Simulation summary

## the gas-phase abstraction ScCp2Cl + SiH3 → ScCp2 + SiH3Cl
transition-state theory with Eckart tunneling on PBE0-D3(BJ)//ωB97X-D3(BJ) results
remark: not checked against measurements; overstated, as the saddle lies below the reactants
log10(k∞/cm³ molecule⁻¹ s⁻¹) at 100 °C: -13.7
log10(k∞/cm³ molecule⁻¹ s⁻¹) at 200 °C: -12.9
log10(k∞/cm³ molecule⁻¹ s⁻¹) at 300 °C: -12.5
log10(k∞/cm³ molecule⁻¹ s⁻¹) at 400 °C: -12.6

## MoO₂Cl₂(ads) → MoOCl₂(ads) + O(ads) on Mo(321) at a B precoverage of 16.2 nm⁻², cell cross-section 1.11 nm^2
harmonic transition-state theory on optB88-vdW//rev-vdW-DF2 results
remark: the same calculation in rev-vdW-DF2 missed its lab check on clean surfaces' barriers; it may split as it lands; the search may have missed a lower arrangement of the layer; may be too fast, as any rise to the separated fragments isn't counted
log10 of the rate constant of the forward reaction in s⁻¹ at 200 °C: 1.2
log10 of the rate constant of the forward reaction in s⁻¹ at 300 °C: 3.3
log10 of the rate constant of the forward reaction in s⁻¹ at 400 °C: 4.8

## ordered Hf₀.₅Zr₀.₅O₂ [Pc, monoclinic], C–W defect pair (C(O)–W(Hf)), polar orthorhombic phase, Hf and Zr in alternate (001) planes, charge -1, spin 1/2, on the O site with 1 Hf and 2 Zr at a mean 2.11 Å, about C1 symmetry, nucleus: Zr with 6 O at 2.10 to 2.28 Å and 1 C at 2.15 Å, 3.53 Å from the atom with the most spin
r2SCAN on HSE06 geometries results
remark: hardly checked against measurements for such a metal; the isotropic part lacks core polarization; in a test radical the isotropic part was over 25% off the all-electron value
⁹¹Zr anisotropic hyperfine coupling constant b (A∥ = a + 2b): 0.90 MHz

## InGaZnO₄ with an amorphous structure, reaction Zn-O + NH3 → Zn-NH2 + H-O of one molecule with one Zn-O bond, one typical scissile bond of 2.01 Å, first coordination shell of the attacked Zn: 4 O, of the leaving O: 2 Zn, 2 In at 107°, 118° and 127° from the bond
PBE0-D3(BJ) on r2SCAN+rVV10 geometries results
remark: not checked against measurements; a learned potential made the glass; other bonds change too; the search is unsure in glasses with a metal
energy of the unreacted molecule adjacent to the bond vs. the isolated molecule and guest-free glass: 2.22 eV

## decomposition of surface-bound SiHCl₃ to surface-bound SiCl₃ and H on Si-terminated PtSi(011) (b < a < c) bearing an Si precoverage of 15.8 per nm², cell cross-section 1.58 nm^2
rev-vdW-DF2 results
remark: this method missed its lab check on clean surfaces' barriers; the saddle has no imaginary mode on a rigid slab; the search may have missed a lower arrangement of the layer; the clean surface was searched harder than the layer; it binds differently on the clean surface
ΔETS relative to the clean surface (gas-phase reference for both): 0.29 eV

## wurtzite GaN [P63mc], Sc on Ga's site next to interstitial F, net spin 1 μB at charge 0 and 0 μB at charge -1
HISS results
remark: one charge is never the lowest (negative U); one vibration describes it poorly; from an extrapolated curve; such barriers missed their lab check, and real ones can be far lower
Marcus barrier for electron capture in charge state 0: 0.31 eV
classical h⁺ capture barrier (CCD curve crossing, q_initial = -1): 0.04 eV
hole capture barrier from Marcus theory (initial charge state -1): 0.09 eV

## tantalum (Ta) [P4₂/mnm, tetragonal], interstitial Ni (Niᵢ)
RPBE on r2SCAN geometries results
remark: not checked against measurements
solution energy of Ni relative to bulk Ni: 1.40 eV

## ordered GeSe₀.₇₅S₀.₂₅ [P1̄, triclinic], Rh-for-Ge substitution (Rh(Ge)), ordered alloy, Wyckoff position 2i, coordination 1 S + 2 Se, d_avg = 2.53 Å, Δμ = 0 relative to the pure elements
DFT-HSE06 results
remark: a lower state may be missing; a hybrid suits this metal reservoir poorly; not checked against measurements
E_form (EF at midgap): -0.03 eV
stable charge state q at midgap EF: 0.00 e
ΔEf(q = 0) with the Fermi energy at the VBM: -0.03 eV
ΔEf(q = -1) with the Fermi energy at the VBM: 0.83 eV

## 3C-silicon carbide [F4̄3m, cubic], Mg-for-Si substitution (Mg(Si)), overall spin moment 2 μB when the defect charge is 0, 1 μB when it is -1
DFT-r2SCAN results
remark: such barriers missed their lab check, and real ones can be far lower
hole capture barrier from Marcus theory (initial charge state -1): 0.15 eV

## amorphous In-Ga-Zn-O (In:Ga:Zn = 4:1:1), In atom (bonded to 5 O; 3.90 Å from the defect) at an O vacancy holding two H (charge +2; as one H on metal and a hydroxyl; the missing O was bonded to 3 In and 1 Zn; nearest metals In at 2.1 Å, In at 2.3 Å, Zn at 2.3 Å, In at 2.6 Å and Ga at 3.3 Å)
LAK on r2SCAN geometries results
remark: such values missed their lab check, which had only other elements; a learned potential made the glass
¹¹⁵In NQCC (C_Q): -178 MHz

## Si_3≡Si• centre near the interface of SiO₂ on Si₀.₇₅Ge₀.₂₅(001) strained to Si, 0.8 Å into the Si0.75Ge0.25 from interface 2, total charge 0, reaction: Si• + H2 → Si-H + H
HISS results
remark: one path at one site in one model; an end point may not be fully relaxed; the same calculation in HSE06 missed its lab check
ΔE(∞), reactants and products each at infinite separation: 1.10 eV

## Si(OH)F₂–OSiH₃ + H₃O⁺(aq) (Si–O acid hydrolysis, SiO₂ cluster model), 1 further explicit water, etchant at 1 mol/L, associative path
B3LYP-D4/C-PCM results
remark: this method missed its lab check; with so few waters the barrier may be far off
ΔG at 25 °C from the lower to the upper of the two points defining the ωB97M-V barrier: 113.2 kJ mol⁻¹

## 2-atom Cu nanocluster on NH₂- and H-functionalized Si(100)-(2×1) (one of each per dimer, all NH₂ along one edge of the row), most stable 3D or vertical isomer
r2SCAN+rVV10 results
remark: may include a change of the surface itself; an atom lies within the surface; the heaped form may be barely stable, or a saddle
minimum Cu–Cu distance within the cluster: 3.27 Å
shortest distance to a surface Si atom: 2.36 Å
Bader charge transfer from the cluster to the support (positive when the cluster loses electrons): -0.01 e
metal–support adhesion energy of the whole cluster, with the free cluster held in its adsorbed shape (positive if bound): 3.85 eV

## zinc-blende gallium phosphide, Ir-for-Ga substitution (Ir(Ga)), lowest-energy structure taken separately for each charge
DD-r2SCAN results
remark: the spin is unsure; not checked against measurements
P_min (q = 0), lowest principal value of the elastic dipole tensor Pij (P > 0 for expansion): -7.4 eV
middle principal value of the elastic dipole tensor Pij at q = 0 (positive = expands the crystal): -7.2 eV
largest eigenvalue of the defect force-dipole tensor at charge 0 (positive when the defect expands the lattice): 6.2 eV

## [Fe(C₅H₈NO₄)(OH)(H₂O)₃]⁺ in aqueous solution, octahedral, sextet, ligand bound by 1 amine N and 1 carboxyl O, protonated at carboxyl O; ligand, in any protonation state: L-glutamate
B3LYP-D4/C-PCM with no outer waters results
highest harmonic vibrational frequency: 3817 1/cm

## titanium diboride (TiB₂) [P6/mmm, hexagonal], Os diffusion by exchange with a vacancy, occupying the Ti lattice site, associated with a missing Ti atom
optB86b-vdW on r2SCAN geometries results
remark: the same calculation in r2SCAN missed its lab check; may not be converged with the cell's size
Ea for diffusion at constant cv: 4.93 eV

## (101) surface of α-cristobalite SiO₂ with a single-silanol density of 4.9 nm⁻², C atom (in C10H28GeO2SbSi2; bonded to 3 H and Si; one of 6 alike) of the adsorbed product of the step O-Ge(OEt)3* + Sb(SiMe3)3 → O-Ge(OEt)2(Sb(SiMe3)2)* + SiMe3(OEt) (earlier: Ge(OEt)4 binds at O-H and loses OEt as EtOH), areal coverage of 0.61 per square nanometer
PBEsol ΔSCF on r2SCAN+rVV10 geometries results
remark: not checked against measurements; the product may have lower forms; less sure, as electrons probably drifted into a level that the hole pulls down
core-level C 1s binding-energy shift (relative to C bonded to 3 H and Si in gaseous Sb(SiMe3)3): 0.13 eV

## adsorbed WOF₄ on tetragonal WSi₂(112) (Si termination, 6.4 Cl/nm² preadsorbed), cell cross-section 1.24 nm^2
rev-vdW-DF2 results
remark: the surface itself rearranges; the layer has a lower arrangement that the search missed; may include a further rebuilding of the surface
maximum W–F bond distance in the adsorbate: 1.89 Å
W–O bond distance in the adsorbate: 1.69 Å

## amorphous-state GaF₃, ligand transfer F* + Sn(acac)2 → acac* + SnF(acac), which hands acac to a top Ga atom (originally bonded to 5 F), 1.39 nm^2 surface supercell
rev-vdW-DF2//r2SCAN+rVV10 results
remark: not checked against measurements; one site of one small amorphous model
adsorption energy of the reactant in the initial state, negative when bound: -1.52 eV
reaction energy from the separated reactants to the separated products: -1.09 eV
energy of the adsorbed product state with respect to the separated reactants: -1.93 eV
product desorption energy: 0.84 eV

## cyclo-CH₂CH₂CH₂CH₂CHCH/RuAl(110) (Al/Ru termination)
rev-vdW-DF2 results
ΔZPE of adsorption: -0.03 eV
q_Bader(ads): -0.21 e
work-function difference between the surface with and without the adsorbate, one adsorbate per 1.01 nm²: -0.74 eV
wavenumber of the stiffest harmonic adsorbate mode: 3010 1/cm

## rhombohedral LaAlO3 [R-3c], interstitial N
DFT-HSE06 results
nearest-neighbour N–O distance, charge state +3: 1.38 Å
nearest-neighbour N–O distance, charge state +2: 1.33 Å
nearest-neighbour N–O distance, charge state 0: 1.31 Å
nearest-neighbour N–O distance, charge state -1: 1.41 Å

## platinum film growth reaction Pt(CH₃)₂(CO)₂(g) + 2 H₂O(g) → Pt(s) + 4 CO(g) + 5 H₂(g)
r2SCAN+rVV10//rev-vdW-DF2 results
remark: this method missed its lab check, putting depositions too far uphill
ΔE_elec of reaction: 5.28 eV
reaction free energy at 200 °C with each gas at 1 bar: 0.68 eV
reaction free energy at 300 °C with each gas at 1 bar: -0.05 eV
reaction free energy at 400 °C with each gas at 1 bar: -0.79 eV

## subsurface interstitial O under the stepped Ir(211) surface, the most weakly bound atom of an adsorbed layer of 5.5 O atoms/nm² (4 per cell), with the others left on the surface, most stable site up to 2.15 Å deep
rev-vdW-DF2 results
lowest of three vibrational eigenfrequencies with only the O atom free to move: 508 1/cm
intermediate frequency among the three frozen-host vibrational modes of the oxygen atom: 567 1/cm
frequency ν of the stiffest of the three localized O modes with the host held fixed: 619 1/cm

## BP (F-43m) with C on 3.12% of the B sites (1.3×10²¹ cm⁻³), periodic array of neutral dopants, at the undoped r2SCAN lattice, no spin-orbit coupling
LAK on r2SCAN geometries results
remark: not checked against measurements
free-electron-to-donor ratio n/ND: 1